DFT results

| compound | case | theory | remark | result |
|---|---|---|---|---|
| reaction Ru(Me-amd)2(CO)2* → Ru(Me-amd)(CO)2* + Me-amd* on Ru(0001) precovered with 12.6 Si per nm² | 1.59 nm² cell, Me-amd: N,N'-dimethylacetamidinate | RPBE//rev-vdW-DF2 | the layer has a lower arrangement that the search missed; the surface itself rearranges; the search may have missed a lower arrangement of the layer; the path may rise further; only an estimate, as no saddle converged | apparent activation energy relative to the gas-phase reactant 0.47 eV |
| theta-Al2O3 | interstitial Pt, in the lowest-energy configuration along its migration path | DFT (r2SCAN) | a rival form or path lies close; not checked against measurements | V_rel (q = +2, EF = VBM) 24.1 Å^3; trace of the relaxation volume tensor for q = +2, EF at the CBM 38.4 Å^3 |